First-principles data

Calculations on BaPdGa [P2₁3, #198] with r2SCAN yield a color coordinate L* of 79, an a* coordinate in CIELAB color space of -5, a color parameter b* of 9 and a colour coordinate C* (CIELAB) of 10.